{"compound": "hexagonal B2Rh6Sn5", "space_group": "P-62m, #189", "system": "C_B (site 1 of 2), 1 out of 4", "method": "DFT (PBEsol)", "cell parameter a [Å]": 6.589, "unit-cell parameter c [Å]": 5.529, "average distance from the dopant site to its 6 nearest neighbors [Å]": 2.111, "relative variation of the volume per atom [%]": -0.066}
{"compound": "tetragonal Ge3Si2Sn", "space_group": "I-4m2, #119", "method": "DFT (PBEsol)", "cell parameter a [Å]": 4.050, "unit-cell parameter c [Å]": 17.25, "mass density [g/cm³]": 4.611, "⟨d_NN⟩ [Å]": 2.456, "d_min (non-H atoms only) [Å]": 2.427}
{"compound": "(001) cubic scandium nitride surface", "system": "6.8-Å-thick slab", "method": "PET-OMat-S (machine-learned potential)", "specific surface energy [J m⁻²]": 1.17}
{"compound": "ScZr3Si4", "space_group": "Imm2", "system": "(100) surface, 5.7 Å film", "method": "DFT (PBE)", "specific surface energy [J m⁻²]": 2.14}